When IrV3Zr2 [#166] is calculated with PET-MAD-S 1.6 (machine-learned potential), the cell volume per atom is 16.7 Å³/atom. We ran r²SCAN+rVV10 on the (100) facet of IrV5 [#65] (film 8.5 angstroms in thickness) and found that its vacuum work function is 4.98 eV. We ran HISS+SOC on the (010) facet of Al6Cu2RuW [#38] (film 4.3 angstroms in thickness) and found that its calculated energy band gap is 0.00 eV. We ran PBEsol on BaPb3Mg2F12 [Amm2] and found that its formation enthalpy is -3.00 eV per atom. When Br2Cl2FrK2Rb [#10] is calculated with M06-SX, the electron effective mass is 0.39 m₀. When a neutral vacant Mo site (next to 6 S) in ordered MoS1.5Te0.5 [#164] (36 atoms/cell) is calculated with HSE06+D3(BJ), the calculated widest gap in the density of states around EF is 0.571 eV and the calculated HOMO-LUMO energy gap ΔEHL is 0.571 eV. When Ag3FS2SeTe [#8] is calculated with HSE06, the cell volume per atom is 25.2 Å³/atom. When a neutral S vacancy (site 3 of 3) in Cd8S3Se5 [P3m1] (48-atom cell, from the pure elements) is calculated with r2SCAN, the E_form is 3.16 eV. We ran rev-vdW-DF2 on ordered Hf0.25Zr0.75S2 [#10] and found that its calculated min. direct gap is 1.018 eV. We ran r2SCAN on PdGaO2 [P63/mmc] and found that its a is 2.936 angstrom and its c-axis length is 12.16 angstrom. When a neutral Sn-on-Se antisite in SnSSe [C2] (36-atom cell, from the pure elements) is calculated with PBEsol, the E_form is 0.64 eV. When a neutral vacant Cr site in CrGaMgS4 [#74] (28 atoms/cell) is calculated with PBEsol+DMFT, the max. long-lived d moment (PM state) is 3.147 Bohr magnetons and the largest instantaneous d-electron local moment is 3.358 Bohr magnetons. We ran PBEsol+D3 on Cl incorporated on the F sublattice in scheelite-type BiF4Li (1-in-16 replacement) (remark: doubtful: it includes the strain energy of another functional's geometry) and found that its energy of substitution is 2.27 eV. We ran MS1 on a free-standing 2D crystal of HfS6Zr2 and found that its electron affinity χ is 5.09 eV. When the (100) facet of CdLiPSe4 [#82] (film 15.4 angstroms in thickness) is calculated with HSE06, the calculated energy band gap is 2.90 eV. We ran r2SCAN on Sr2CaPbSe4 [P2/m] and found that its directionally averaged hole effective mass (harmonic mean) is 0.667 m₀, its G_VRH is 29.90 GPa, its Hill Young's modulus EH is 74.32 GPa, its νH is 0.243, its speed of sound (longitudinal, polycrystalline) is 4.117 km/s and its transverse wave speed cT in a polycrystalline solid is 2.400 km/s.